Hg3MgS2Te2 [R3m]
functional: PET-OMAD-S (machine-learned potential)
formation energy from the elements: -0.30 eV atom⁻¹

Al6NbV [P4/mmm]
functional: PBEsol
formation energy from the elements: -0.35 eV atom⁻¹